DFT results

single W adatom on Al(111) with Ti in a quarter of its top layer / GGA-PBEsol (remark: the same calculation in r2SCAN+rVV10 missed its lab check on metal adatoms; the added element's arrangement is assumed) / adatom adsorption energy E_ads (gas-phase atom as zero, negative if bound) -4.880 eV
S diffusion along the coincidence interface of Cu(111) with bcc Ta(110), 14:10 lattice match, 10.2° rotation, strains of 3.1% and -2.7% in Ta / GGA-PBEsol (remark: the same calculation in r2SCAN missed its lab check; an idealized interface) / energy of S in the substitutional position above its ground-state configuration there 0.31 eV / relative energy of the substitutional S–vacancy pair on Cu sites, referenced to the most stable S state there 0.37 eV / energy penalty for S as an interstitial or interstitialcy relative to its most stable state there 0.00 eV
wurtzite GaN in P63mc, As on N's site next to interstitial Be, charge +2, Cs symmetry, local vibrational mode: the 6th highest of 7, in a phonon gap / r²SCAN (remark: its lab check passed, but had no case like this) / vibrational frequency in the harmonic approximation 426 cm-1 / harmonic vibrational frequency with one ¹⁴N atom 1.71 Å from the defect's Be replaced by ¹⁵N 421 cm-1
amorphous InZnO_x (In/Zn = 1/5), O atom (bonded to 1 In and 3 Zn; 3.09 Å from the defect) at an O vacancy holding two H (charge +2; as one H on metal and a hydroxyl; the missing O was bonded to 4 Zn; nearest metals Zn at 1.7 Å, Zn at 2.0 Å, Zn at 2.2 Å, Zn at 2.6 Å and In at 3.1 Å) / r²SCAN (remark: such values missed their lab check; a learned potential made the glass; includes a lasting rearrangement of the glass) / ¹⁷O quadrupolar coupling constant C_Q 2.48 MHz / quadrupolar asymmetry 0.37
amorphous Ga-Zn oxide (Ga:Zn = 2:1), Ga atom (bonded to 4 O; 2.94 Å from the defect) at an O vacancy holding one H (charge -1; as H on metal; the missing O was bonded to 2 Ga and 1 Zn; nearest metals Ga at 1.4 Å, Zn at 1.8 Å, Ga at 2.2 Å, Ga at 3.1 Å and Ga at 3.2 Å) / r²SCAN (remark: such values missed their lab check; a learned potential made the glass; metals trap two of the electrons) / ⁷¹Ga quadrupolar coupling constant C_Q -9.2 MHz / quadrupolar asymmetry 0.43
β-Si3N4(10-10) with 4.5 NH2 and 4.5 NH per nm², Al atom (bonded to 3 Cl, and to 2 N of the surface) of intact adsorbed AlCl3, coverage 0.76 per nm² / HSE06 ΔSCF on r2SCAN+rVV10 geometries (remark: its lab check passed, but had no case like this; its calibration, in a metal, may not carry over) / BE(Al 2p3/2) relative to E_vac of the surface prior to adsorption (single-line experimental calibration) 78.76 eV
clean Ni(111), ordered monolayer of the phosphonic acid C11H23O3P (R-PO(OH)2 → RPO3H* + ½ H2, R = undec-10-enyl), areal density 3.21 nm⁻², 1-molecule supercell / optB88-vdW on rev-vdW-DF2 geometries (remark: this kind of calculation missed its lab check; such changes were mostly too negative; noisy by about 0.05 eV) / overlayer-induced change in work function ΔW -0.77 eV
wurtzite AlN in P63mc, Li on Al's site, net spin 3 μB at charge +1 and 2 μB at charge 0, in a metastable form at charge 0 / r²SCAN (remark: the spin is unsure; such energies were too low in their lab check) / photon energy of vertical emission on electron capture at charge +1, if radiative 4.33 eV / vertical optical transition energy for hole ionization at q = +1 0.58 eV
reaction Si2H6* → 2 SiH3* on Si-terminated CoSi2(111) precovered with 1.3 iPr-amd per nm², 1.49 nm² cell, iPr-amd: N,N'-diisopropylacetamidinate / harmonic transition-state theory on RPBE//rev-vdW-DF2 / log10 of the reverse rate constant in s⁻¹ at 300 °C, per site at unit coverages -9.7 / common logarithm of the reaction probability per surface collision from the gas phase at 300 °C, layer blocking not included -24.8
Ru(0001), with a quarter layer of O in hcp hollows (2×2), band of the symmetric Ru-O stretch of O bonded to Al and three Ru (one mode per cell) at the reacting site after the step AlMe3 → AlMe2* + Me*, 1.0 nm² cell / GGA-PBEsol (remark: the product may have lower forms) / average bond length for the stretching mode 2.105 angstrom
amorphous In-Ga oxide (In:Ga = 1:5), O atom (neighbours Ga at 1.83 Å (which has 4 O), Ga at 1.88 Å (4 O), Ga at 2.14 Å (5 O)), defect-free, quenched sample 2, 1 eV broadening, energy scale calibrated to ZnO's measured peak / r2SCAN with half a core hole (remark: such values missed their lab check; a learned potential made the glass) / O K-edge onset energy (σ = 0.25 Mb) 532.53 eV / E_centroid (O K-edge XAS, 528–548 eV) 539.04 eV / O K-edge XAS peak position (1st of 2 peaks) 535.7 eV / absorption peak position E_peak at the O K edge (peak 2 of 2) 538.6 eV
α-cristobalite SiO2(101) at a surface fluorine coverage of 4.9 nm⁻², C atom (bonded to 3 H and C; C-C 1.53 Å; one of 3 alike) of intact adsorbed Hf(NEtMe)4, coverage = 0.61/nm2 / r2SCAN+rVV10 / d(C–H) 1.09 angstrom / perpendicular height above the outermost heavy atom of the adsorbate-free substrate 4.3 angstrom
HCOOH(ads) → HCOO(ads) + H(ads) on Me-amd-precovered (2.5 nm⁻²) Rh(111), 1.57 nm² cell, Me-amd: N,N'-dimethylacetamidinate / harmonic transition-state theory on r2SCAN+rVV10//rev-vdW-DF2 (remark: the same calculation in rev-vdW-DF2 missed its lab check on clean surfaces' barriers; the slab's lower magnetic state isn't used) / 200 °C forward rate constant, log10(k/s⁻¹) 10.1 / 300 °C forward rate constant, log10(k/s⁻¹) 10.5 / 400 °C forward rate constant, log10(k/s⁻¹) 10.7 / log10 of the reverse rate constant in s⁻¹ at 300 °C, per site at unit coverages 4.0
zinc-blende GaP, pair made of a P vacancy and substitutional N on the P site, charge state +3 / r²SCAN / Bader effective charge of an individual Ga atom at a distance of 1.6 Å from the defect center 0.96 e / q_Bader(Ga) averaged over 2 atoms 2.8 Å from the defect center 0.98 e / q_Bader(P) averaged over 2 atoms 3.2 Å from the defect center -0.79 e / q_Bader(Ga) averaged over 2 atoms 3.5 Å from the defect center 0.74 e / Bader effective charge of an individual Ga atom at a distance of 3.9 Å from the defect center 0.93 e / q_Bader(P) averaged over 2 atoms 4.2 Å from the defect center -0.79 e
amorphous 1:1:4 indium-gallium-zinc oxide, H atom (neighbours Zn at 1.78 Å (which has 4 O), In at 1.92 Å (4 O), Zn at 2.00 Å (3 O); nearest O at 2.51 and 2.66 Å) at an O vacancy holding two H (charge +2; as one H on metal and a hydroxyl; the missing O was bonded to 2 In and 2 Zn; nearest metals In at 1.9 Å, Zn at 2.1 Å, Zn at 2.2 Å, Ga at 3.1 Å and In at 3.2 Å) / LAK on r2SCAN geometries (remark: such values missed their lab check, which had only other elements; a learned potential made the glass; the sign means little, as η is near 1) / ²H NMR quadrupolar coupling parameter C_Q 0.041 MHz / quadrupolar asymmetry 0.95
gaseous iodine pentafluoride (IF5), I atom (bonded to 5 F), isolated molecule / all-electron r2SCAN ΔSCF on r2SCAN+rVV10 geometries / I 3d5/2 core-electron binding energy shift (ΔCEBE) relative to I bound to H in an isolated HI molecule 6.08 eV
diamond cubic Si in Fd-3m, Au on Si's site next to interstitial Mn, charge +1, spin 3/2, about C3v symmetry, nucleus: Si with 4 Si at 2.34 to 2.35 Å, 4.84 Å from the atom with the most spin, mean of 3 alike / PBEsol on HSE06 geometries (remark: may be spin-contaminated; sensitive to the k-mesh; the isotropic part lacks core polarization) / isotropic part of the ²⁹Si hyperfine tensor -8.56 MHz / anisotropic HF interaction constant b for ²⁹Si (defined by A∥ = a + 2b) -1.27 MHz
amorphous In-Ga-Zn oxide (In:Ga:Zn = 1:2:1), O atom (neighbours Ga at 1.80 Å (which has 4 O), Zn at 1.89 Å (4 O), In at 2.05 Å (5 O)), defect-free, quenched sample 5, rearranged to a lower form, 1 eV broadening, energy scale calibrated to ZnO's measured peak / r2SCAN with a full core hole (remark: not checked against measurements; a learned potential made the glass) / O K-edge absorption cross section at the 1st of 2 peaks 0.85 Mb / cross section at the 2nd of 2 maxima in the O K-edge NEXAFS 0.79 Mb
aqueous Al-O scission with H2O2 as the etching species (no O-O cleavage, AlCl2(H2O)-OAl(OH)2(H2O) cluster for Al2O3), 3 extra explicit H2O, [etchant] = 1 M, incoming ligand coordinates to the metal first / PBE0-D3(BJ)/SMD//B3LYP-D4 (remark: this method missed its lab check; the metal has fewer neighbors than in many solids, so may react far more easily than its film; the metal may hold too few waters; ωB97M-V's barriers on metals are below measured ones; forms with a further bridge, which can be much lower, were left out) / Gibbs free energy barrier at 25 °C (largest rise from the reactants or any preceding minimum) 59.5 kJ/mol / per-bond log10 TST rate (rate in s⁻¹) for 1 M etchant at T = 25 °C 2.4
(100)-oriented Si0.5Ge0.5 with a 2×1 surface whose dimer atoms each carry one H, etch step (*Ge)GeH3 + *Ge-H → *Ge + *Ge + GeH4(g) (GeH4 leaving, with a neighbour's H; once the site has reacted with 2 H2), simulation cell of 1.22 nm² / r2SCAN+rVV10 (remark: its k-points omit Γ, so the gap may be too wide; one random arrangement of the alloy) / energy of the highest occupied state of the initial slab, referenced to vacuum -5.10 eV / slab LUMO energy vs. vacuum before the reaction step -3.30 eV
reaction Ti(cyclo[CCHCHCHCH])(Cp)* → Ti(Cp)* + cyclo[CCHCHCHCH]* on N/Ti-terminated TiN(100) / optB88-vdW//rev-vdW-DF2 (remark: the same calculation in rev-vdW-DF2 missed its lab check) / activation barrier relative to the adsorbed reactant 1.63 eV
bare, distorted (100) surface of cubic TaN, Al atom (bonded to 2 C and Cl, and to N of the surface) of intact adsorbed AlMe2Cl, coverage = 0.65/nm2 / r2SCAN+rVV10 (remark: the thin slab distorts; the surface is metastable, as it has a lower form) / minimum bond distance r_min(Al–C) 1.94 angstrom / longest Al-C bond distance 2.01 angstrom / d(Al–Cl) 2.27 angstrom / r(Al_ads–N_surf) 1.86 angstrom / perpendicular height above the outermost heavy atom of the adsorbate-free substrate 2.0 angstrom
MgCp2 adsorbed on bare W(110), coverage 0.88 per nm², intact / r2SCAN+rVV10 (remark: partly dissociated, with a bond stretched by over 18%) / net QTAIM charge of the adsorbate -0.84 e
cubic ZrN in No. 225, (110)[001] shear loading, all other σ_ij = 0 / RPBE / true shear stress at a shear strain of 21% 27.4 GPa / true shear stress at a shear strain of 24.5% 32.3 GPa / true shear stress at a shear strain of 28% 36.9 GPa / true shear stress at a shear strain of 31.5% 41.1 GPa
O interstitial in 2:1:2 (In:Ga:Zn) amorphous In-Ga-Zn oxide, site hosting a peroxide anion at net defect charge 0, cation–O distances 1.95 Å (Zn) and 2.14 Å (In) for one atom, 2.17 and 2.34 Å (both In) for the other / DD-PBE0 (remark: a learned potential made the glass; not checked against measurements, and a related check on crystals missed; a single hole may be bound too weakly; one site in one model) / effective correlation energy U -0.79 eV
LaF3(0001), ligand transfer F* + AlCl(CH3)2 → CH3* + AlFCl(CH3), which hands CH3 to a top La atom (originally bonded to 9 F; already with 1 CH3 in place of as many F), surface area of 1.33 nm² per cell / r2SCAN+rVV10 (remark: the ligand ends on another atom) / product-state C-La distance between the atoms intended to bond 3.76 angstrom
In3AlAs4 in P-43m, Er on Al's site, an ordered alloy, with the pure elements as reservoirs / rev-vdW-DF2 with HSE06 band edges (remark: the guest's 4f shell is frozen; not checked against measurements) / formation energy with the Fermi level at midgap -0.28 eV / stable charge state q at midgap E_F 0.00 e
surface reaction SiH4* + Cl* ⟶ SiH3* + HCl* over Si-terminated NbSi2(10-12) with 9.1 nm⁻² of preadsorbed Cl, in-plane cell area 1.53 nm² / r2SCAN+rVV10//rev-vdW-DF2 (remark: the same calculation in rev-vdW-DF2 missed its lab check on clean surfaces' barriers; the surface itself rearranges; an adsorbed state may be short-lived; the layer rearranges into a higher form than its reference, and a lower one may exist; the layer has a lower arrangement that the search missed; the barrier may be too high, as the path starts above the reactants' lowest state; the search may have missed a lower arrangement of the layer; may include a further rebuilding of the surface) / activation energy relative to the separately adsorbed reactants 3.22 eV
galena (PbS) in No. 225, substitutional Re on the Pb site / DD-RSH-CAM (remark: this charge state isn't settled) / nearest-neighbour Re–S distance, charge state +2 2.44 angstrom / Re dopant offset from the lattice site at q = +2 0.00 angstrom
CHOH adsorbed on Ir(111) precovered with 1.9 (Cp) per nm², 1.61 nm² cell / rev-vdW-DF2 (remark: this method missed its lab check on clean surfaces; the layer has a lower arrangement that the search missed; the clean surface's cell may differ in width) / change in adsorbate binding energy from the clean surface (positive = weakened, negative = strengthened) 0.15 eV
4H-SiC, pair made of an O interstitial and substitutional Ti on the Si site, 4H polytype, charge +1, spin 1/2, on the quasi-cubic site of Si, about Cs symmetry, nucleus: C with 1 O at 1.37 Å, 2 Si at 1.84 Å and 1 Ti at 2.35 Å, with the most spin / HSE / principal ¹³C hyperfine coupling constant of smallest magnitude 4.75 MHz / ¹³C hyperfine tensor eigenvalue with the second-largest absolute value 7.58 MHz / largest-magnitude principal value of the ¹³C hyperfine tensor 171 MHz / core contribution to A_iso(¹³C) -62.2 MHz
amorphous InZnO_x (In/Zn = 1/3), O atom (bonded to 2 In and 2 Zn; to 1 In and 2 Zn without the defect; 3.99 Å from the defect) at an O vacancy holding two H (charge 0; as two H on metals; the missing O was bonded to 1 In and 3 Zn; nearest metals In at 2.0 Å, Zn at 2.1 Å, Zn at 2.1 Å, Zn at 2.3 Å and In at 3.3 Å) / r²SCAN (remark: not checked against measurements; a learned potential made the glass; with the core hole its sign may differ) / O 1s BE shift (initial state only) vs. mean O BE of the defect-free film -0.35 eV / initial-state contribution to the O 1s binding energy shift, referenced to the same atom with no defect present -0.03 eV